Simulation summary

HSE06 run on an In vacancy near the interface of Al2O3 on In-terminated InP(001), 3.5 Å into the InP from interface 1, the upper cation-terminated (001) face of InP against Al2O3, at a site bonded to 4 P (remark: one site in one model; shallow levels aren't counted; the defect moves or rebonds away from this site) finished: stable charge across the gap of InP = 1 e